formula; space group; theory; volume [Å³ per atom]
Hf2Nb4C3; No. 12; mBEEF; 14